Calculated properties

According to r²SCAN, P3Te2O12 in R-3 has an electrons per atom (filled shells, O 2p) of 4.9 and a band centre from the valence band top (filled shells, O 2p) of -4.10 eV.